{"compound": "Pb₂ScNaO₆", "space_group": "#146", "system": "V_Pb⁰ defect (site 1 of 2), 30-atom cell", "method": "HSE06 hybrid DFT", "calculated widest gap near the Fermi level [eV]": 1.034, "calculated gap between filled and empty levels [eV]": 0.000, "net spin moment of the cell [μB]": 4, "largest spin moment on one atom [μB]": 0.888}
{"compound": "hexagonal Sb₂Te", "system": "Ag_Sb defect (site 3 of 3), 4.17% Ag", "method": "rVV10", "density of states within about 0.4 eV of the Fermi level [states/eV per atom]": 0.286}
{"compound": "PtCoGe", "space_group": "P3m1", "method": "DFT (PBEsol)", "density of states within about 0.2 eV of the Fermi level [states/eV per atom]": 0.724, "spin polarisation near the Fermi level [%]": -14.07, "shear modulus (Hill average) [GPa]": 40.45, "Young's modulus (Hill average) [GPa]": 112.2, "elastic constant C11 [GPa]": 303.3, "elastic constant C12 [GPa]": 211.8}
{"compound": "Al₃IrNb₂", "space_group": "#194", "system": "(101̄0) surface plane, 13.4 Å film", "method": "DFT (PBEsol)", "work function [eV]": 3.96}